First-principles data

According to HISS + one-dimensional multiphonon theory with HSE06 coupling, an O vacancy defect neighboring Nb on the Hf site in monoclinic hafnium(IV) oxide in No. 14 (O site surrounded by 4 Hf atoms averaging 2.20 Å away, m_tot(q = +1) = 0 μB, m_tot(q = 0) = 1 μB) (remark: other routes probably dominate; such values missed their lab check badly, and real capture can be far faster) has a direct multiphonon capture cross-section at 300 K (electron capture at charge +1) of 3.5e-18 cm².